Computed values

| compound | case | functional | remark | enthalpy at 298 K relative to the separated reactants [kJ/mol] |
|---|---|---|---|---|
| post-reactive complex in the gas-phase abstraction reaction of PtF6 with SiCl3 to give PtF5 and SiCl3F | spin multiplicity 2 | PBE0-D3(BJ)//ωB97X-D3(BJ) | not checked against measurements; strong spin-orbit coupling is left out | -526.8 |